Simulation summary

Crystal  Symmetry  Functional  Total magnetic moment per atom [μB/atom]
NiHfPH  Pnma, orthorhombic  PBE  0.00